DFT (r2SCAN) gives a neutral oxygen-site vacancy (VO) in B-type AlP$_{3}$O$_{9}$ (4e site (0.07, 0.15, 0.14), under O-rich conditions) an E$_{f}$ of 4.43 eV.

DFT (r2SCAN) gives a neutral palladium-site vacancy (VPd) in Pd$_{6}$Si$_{5}$ (#11) (2e site (0.02, 0.25, 0.07), under Pd-rich conditions) an E$_{f}$ of 1.65 eV.

r2SCAN+rVV10 predicts that a neutral sulfur-site vacancy (VS) in AsS$_{2}$ (#4) (Wyckoff position 2a at (0.36, 0.79, 0.69), S-rich limit) has an E$_{f}$ of 0.19 eV.

DFT (r2SCAN) gives a neutral oxygen-site vacancy (VO) in ordered inverse spinel Mg$_{2}$TiO$_{4}$ (under oxygen-rich conditions, 8d position at fractional coordinates 0.26, 0.48, 0.98) an E$_{f}$ of 6.55 eV.

DFT (r2SCAN) gives a neutral hydrogen-site vacancy (VH) in perovskite NaMgH$_{3}$ (4c site (-0.02, 0.25, 0.08), under H-rich conditions) an E$_{f}$ of 1.39 eV.

DFT (r2SCAN) predicts that a neutral tungsten-site vacancy (VW) in alpha-WB (#141) (W-rich growth conditions) has an E$_{f}$ of 1.26 eV.

DFT (r2SCAN) gives a neutral Si vacancy in Ti2Ge3Si (C2221) (Si-rich) an E$_{f}$ of 1.69 eV.

DFT (r2SCAN) predicts that a neutral titanium-site vacancy (VTi) in Ti$_{2}$InC (#194) (Ti-rich growth conditions) has an E$_{f}$ of 5.06 eV.

DFT (r2SCAN) gives a neutral strontium-site vacancy (VSr) in SrYSi$_{4}$N$_{7}$ (#186) (Sr-rich growth conditions) an E$_{f}$ of 6.97 eV.

r2SCAN+rVV10 predicts that a neutral selenium-site vacancy (VSe) in MgZnTeSe (#160) (Se-rich growth conditions) has an E$_{f}$ of 4.15 eV.

DFT (r2SCAN) gives a neutral S vacancy in perovskite SrHfS3 (Pnma) (site 8d at 0.2 0.55 0.69, S-rich) an E$_{f}$ of 4.10 eV.

r2SCAN+rVV10 predicts that a neutral lanthanum-site vacancy (VLa) in BaLa$_{2}$Te$_{4}$ (#62) (4c site (0.44, 0.25, 0.89), under La-rich conditions) has an E$_{f}$ of 6.71 eV.